DFT results

At the DD-r²SCAN level, the complex formed by a F-on-O substitution and an interstitial H atom in sapphire (aluminium oxide) (energetically preferred configuration in each charge state) (remark: not checked against measurements) shows a lowest principal value of the elastic dipole (positive if it expands the crystal) (charge -2, Fermi level at the valence band top) of 3.0 eV, a middle principal value of the elastic dipole (positive if it expands the crystal) (charge -2, Fermi level at the valence band top) of 25.2 eV and a highest principal value of the elastic dipole (positive if it expands the crystal) (charge -2, Fermi level at the valence band top) of 47.3 eV.
At the PBEsol level, P-doped Σ5 (310)[001] symmetric tilt grain boundary of bcc Mo (solute concentration at the boundary of 1 atom/0.78 nm²) (remark: the same calculation in r2SCAN missed its lab check) shows a segregation energy from a substitutional site in bulk Mo (negative if bound) (most stable site) of -1.47 eV.
At the transition-state theory on optB88-vdW//r²SCAN+rVV10 level, the reaction O-H* + HfCl4 → O-HfCl3* + HCl at a full inhibitor layer of methanesulfonic acid (bound by MeSO3H + OH* → CH3SO3* + H2O; 3.4 per nm²), less one molecule per cell, on a-SiO2 (4.1 OH/nm²) (10 Pa gas pressure, 1.45 nm² cell) (remark: not checked against measurements; one patch of a glass that a learned potential made; the slab has a lower form; with estimated vibrations) shows a Arrhenius activation energy of the reaction from the adsorbed state (250 °C) of 0.75 eV, a log10 of the rate constant of the reaction from the adsorbed state in s⁻¹ (250 °C) of 5.9, a log10 of the reverse rate constant in s⁻¹ (250 °C) of 11.2 and a log10 of the reaction probability per collision (250 °C) of -0.9.
According to unimolecular rate theory on PBE0-D3(BJ), gaseous SiBr2(CH3)2 (10 Pa in 100 Pa of N2) (remark: the same calculation in ωB97M-V missed its lab check on main-group rates; faster routes may be missing) has a log10 of the total one-step unimolecular decomposition rate in s⁻¹ (100 °C) of -28.2, a log10 of the total one-step unimolecular decomposition rate in s⁻¹ (200 °C) of -19.2, a log10 of the total one-step unimolecular decomposition rate in s⁻¹ (300 °C) of -13.4, a log10 of the total one-step unimolecular decomposition rate in s⁻¹ (400 °C) of -9.2 and a temperature at which the total one-step unimolecular decomposition rate reaches 0.01 s⁻¹ of 650 °C.
At the r2SCAN level, B segregated at the Σ5 (210)[001] symmetric tilt grain boundary in fcc Rh (solute concentration at the boundary of 1 atom/0.81 nm²) (remark: only its sign was checked against measurements; the host has moments that may be an artifact) shows a Rice-Wang change in the work of separation per solute atom (negative if embrittling) (solute at its most stable site on either fracture surface) of 0.21 eV and a change in the work of separation per area (solute at its most stable site on either fracture surface) of 0.04 J/m².
At the RPBE ΔSCF on r²SCAN+rVV10 geometries level, a C atom (bonded to H and 2 C; one of 2 alike) of intact adsorbed CoCp(CO)2 on TiN(100) (clean surface) (θ = 0.86 nm⁻²) (remark: its lab check passed, but had no case like this; partly dissociated, with a bond stretched by over 18%) shows a core-level C 1s binding energy (from the Fermi level, calibrated to one measured line) of 283.90 eV.
At the ωB97M-V//PBE0-D3(BJ) level, the gas-phase reaction InBr3(NHMe2) → InBr3 + HNMe2 (remark: this method missed its lab check) shows a bond dissociation enthalpy at 298 K of 137.7 kJ/mol, a Gibbs energy of reaction at 298 K and 1 bar of 89 kJ/mol, a Gibbs energy of reaction at 500 K and 1 bar of 54 kJ/mol and a Gibbs energy of reaction at 700 K and 1 bar of 20 kJ/mol.
At the PBEsol level, perovskite SrTiO3 with 4 Ba for Sr in 8 formula units (one quasi-random cell, (001) film at +2% biaxial strain, space group Ama2) (remark: not checked against measurements; for one orientation of the dopants) shows a strain energy relative to the stress-free cell of 24.7 meV per formula unit and a mean in-plane stress (positive if tensile) of 3.2 GPa.
At the r2SCAN level, an O atom (of a hydroxyl; neighbours Zn at 2.21 Å (which has 4 O), In at 2.26 Å (6 O), In at 2.43 Å (6 O); H at 0.973 Å; 0.97 Å from the defect) at interstitial H (charge +1; as a hydroxyl; nearest metals Zn at 2.6 Å, In at 2.6 Å, In at 2.7 Å, Ga at 3.3 Å and Ga at 3.6 Å) in low-density a-InGaZnO4 model with ρ = 4.75 g·cm⁻³ (remark: such values missed their lab check; a learned potential made the glass; includes a lasting rearrangement of the glass) shows a quadrupole coupling C_Q of ¹⁷O of -5.39 MHz and a field-gradient asymmetry η of 0.50.
According to r2SCAN, an interstitial H atom in disilicon dinitride oxide (Si2N2O) [Cmc21] (charge -1, atom: O with 2 Si at 1.61 to 1.66 Å, 2.2 Å from the defect) has a Bader charge of O (ground state) of -1.64 e and a change in the Bader charge of O (from the perfect crystal) of 0.00 e.
At the RPBE on rescaled r²SCAN geometries level, H bound to the Ti vacancy in titanium disilicide (TiSi2) [Cmcm] (H adjacent to 2 Si and 2 Ti, including the cost of creating the Ti vacancy, relative to gas-phase H2 and pure titanium) (remark: not checked against measurements) shows a solution energy (without zero-point energy) of 3.49 eV and a solution energy (with zero-point energy from r2SCAN) of 3.52 eV.
According to r²SCAN-D4//ωB97X-D3(BJ), the unimolecular decomposition of IrF2(g) to IrF(g) and F(g) (remark: not checked against measurements) has a bond dissociation energy at 0 K of 4.77 eV.
According to r²SCAN molecular dynamics, one impact of a neutral 25 eV Ar atom on Cl-modified Si(100) (10.2 Cl nm⁻² added to the bare p(2×2) buckled-dimer reconstruction) (incident along the normal, aimed at a point 0.1 Å from the middle of the widest gap between the top atoms, on a line that passes 0.29 Å from Cl 1.1 Å below the top and 0.60 Å from Si 3.0 Å below the top, slab at 0 K, depths below the host's highest atom, negative above it) (remark: one trajectory, not a mean) has a kinetic energy of the projectile (at 60.1 fs) of 1.07 eV, a kinetic energy of the projectile (at 91.1 fs) of 0.61 eV, a kinetic energy of the projectile (at 164.9 fs) of 0.62 eV, a kinetic energy of the projectile (at 200.9 fs) of 0.62 eV, a kinetic energy of the projectile (at 236.9 fs) of 0.62 eV and a kinetic energy of the projectile (at 308.9 fs) of 0.61 eV.
According to ωB97M-V/SMD//B3LYP-D4 with no outer waters, ZrF6²⁻ (aq) (singlet octahedral complex) has a HOMO energy of -11.999 eV, a LUMO energy (may be a diffuse state) of 0.930 eV, a continuum solvation energy of -809.3 kJ/mol and a dipole moment (about the center of mass) of 0.01 D.
According to PBE0-D3(BJ)/SMD//B3LYP-D4 with 12 explicit outer waters, [Sc(H2O)7]³⁺(aq) + C2O4²⁻(aq) ⇌ [Sc(C2O4)(H2O)5]⁺(aq) + 2 H2O (ligand, in any protonation state: oxalate) (remark: the same calculation in ωB97M-V/SMD missed its lab check; the method's mean absolute error on like measurements is 2.2 log units) has a log10 of the binding constant at 25 °C of 14.2.
At the r2SCAN level, an O atom (bonded to 4 Ga; 3.91 Å from the defect) at interstitial H (charge -1; as H on metal; nearest metals In at 1.9 Å, In at 2.0 Å, Zn at 2.8 Å, In at 2.9 Å and Ga at 3.2 Å) in a-InGaZnO (In:Ga:Zn = 1:4:1) (remark: such values missed their lab check; a learned potential made the glass; usually not the lowest form at this charge) shows a quadrupole coupling C_Q of ¹⁷O of 4.23 MHz and a field-gradient asymmetry η of 0.17.